Calculated properties

HSE06 hybrid DFT predicts that a freestanding sheet of SnPtS2Se2 has an IP of 6.11 eV.
LAK predicts that cubic SrVO3 (Pm-3m) (spins ferromagnetic) (remark: doubtful) has a ΔH_f of -3.11 eV atom⁻¹.
DFT-LDA gives ZrCd (P4/nmm) a computed bandgap energy of 0.00 eV.
PBE+D3(BJ) gives CdI2-type hafnium disulphide a min. optical phonon freq. at Γ (imag. as negative) of 152.7 cm^-1.
SevenNet-0 (machine-learned potential) predicts that Al3P2As (P3m1) (+2.4% biaxial strain in the (0001) plane, other dimensions held) has a strain energy of 14.64 meV/atom and a direction-averaged in-plane stress σ_ip (positive for tension) of 4.334 GPa.
r2SCAN+rVV10 predicts that FeNbAs2Cl2 (P-6m2) (+2% biaxial strain in the (0001) plane, other dimensions held) has a net magnetization of 0.35 Bohr magnetons per atom.
DFT (PBE) gives Ba2CuTe3 (P-6) a ΔH_f of -0.83 eV atom⁻¹.
DFT (PBE) gives SrZrCo4Ge4 (C2/m) (+0.75% biaxial strain in the (010) plane) a mean density of states in a window of roughly ±0.2 eV centred on E_F of 0.649 states/eV per atom.
DFT (PBEsol) gives cubic zirconium oxide (Fm-3m) a computed bandgap energy of 3.25 eV. Experiment gives it a band gap of 5.8 eV (cubic fluorite, indirect).
DFT (PBE) gives Cu2ZnSnSe4 (I-42m) (+1% biaxial strain in the (100) plane) a min. optical phonon freq. at Γ (imag. as negative) of 57.66 cm^-1.
PET-OMAD-S (machine-learned potential) gives strontium hexaboride (Pm-3m) an atomic volume of 10.4 Å^3/atom.
MACE-MPA-0+D3(BJ) (machine-learned potential) gives GeSiS4 (I-4) a ΔH_f of -0.59 eV atom⁻¹.
SCAN predicts that NaLiGe2 (Imm2) (remark: doubtful: it includes the strain energy of another functional's geometry) has a ΔH_f of 0.06 eV atom⁻¹.
DFT (PBE) gives Sn2Ge5Si5 (P3m1) (+2% uniaxial strain along [11-20]) an atomic volume of 24.6 Å^3/atom.
DFT (PBE) predicts that half-Heusler MgAuSn (F-43m) has a min. optical phonon freq. at Γ (imag. as negative) of 124.0 cm^-1.
DFT (PBEsol) gives beta-silicon nitride (+2% biaxial strain in the (0001) plane) an average electron effective mass of 0.81 mₑ. In the lab, Si3N4 (amorphous) shows an electron mass of 0.5 m_e (film, approximate value).
DFT-LDA predicts that ScSbSe2Te (R3m) has a min. optical phonon freq. at Γ (imag. as negative) of 61.30 cm^-1.
DFT (PBEsol) predicts that ScLiZr2O6 (I-42m) (remark: doubtful) has an average electron effective mass of 1.98 mₑ.
PET-OMat-S (machine-learned potential) predicts that Cs4RhAuC4 (P-3m1) has a C44 of 2.51 GPa.
r2SCAN meta-GGA predicts that GaY3N4 (P-43m) has a computed minimum direct band gap of 0.765 eV.
GW (G0W0 from LDA) predicts that ScAlN2 (P3m1) has a computed bandgap energy of 4.11 eV.
PET-OMat-S (machine-learned potential) predicts that ScTaPd6 (P4/mmm) (-1.5% uniaxial strain along [110]) has an atomic volume of 15.7 Å^3/atom.
SevenNet-l3i5 (machine-learned potential) gives MgScCH (P4/mmm) an atomic volume of 11.5 Å^3/atom.
DFT (PBE) gives Mn2FeNi (P2/m) (remark: doubtful) a shortest Ni nearest-neighbour distance of 2.506 Å and a maximum first-shell Ni–neighbour separation r_max of 2.527 Å.